DFT results

Crystal, Symmetry, Case, Theory, Remark, Result
rock-salt CdS, "Fm-3m, No. 225", "(3 1 1) surface, terminated by half a layer of S, with Cd beneath", r²SCAN, -, isotropic surface stress f (tensile positive) 0.2 N/m
zinc-blende GeSi, "F-43m, No. 216", Pd-for-Ge substitution, r2SCAN with HSE06 band edges, further charges may be stable, trap level Et − Ev (0/−) 0.77 eV; trap depth Ec − Et (0/−) 0.33 eV; trap level Et − Ev (−/2−) 1.06 eV; trap depth Ec − Et (−/2−) 0.04 eV
Sr2WO5, "C2/c, No. 15", "(1 0 0) surface, Sr-terminated, with 2 O beneath, from the bulk band edges", HSE06, -, electron affinity 0.53 eV
FeSbO2F2, C2/c, "(110) surface, ending in half a plane of F over half a plane of Fe, F, half a plane of F and SbO, from the bulk band edges", HSE06, -, ionisation energy 7.53 eV
Ca2NI, P63/mmc, "(10-12) surface, ending in half a plane of Ca over CaI, from the bulk band edges", HSE06, -, ionisation energy 4.14 eV
SrIrGe3, "I4mm, No. 107", "(0 0 1) surface, Sr-terminated, with Ge beneath", r²SCAN, -, WF 2.33 eV
wurtzite-stannite Cu2CdGeS4, -, Al-for-Ge substitution, HSE06, -, trap level Et − Ev (0/−) 0.09 eV; trap depth Ec − Et (0/−) 1.59 eV
O3-NaRhO2, -, interstitial H, HSE06, -, trap level Et − Ev (+/0) 1.82 eV; trap depth Ec − Et (+/0) 1.39 eV; trap level Et − Ev (0/−) 2.56 eV; trap depth Ec − Et (0/−) 0.66 eV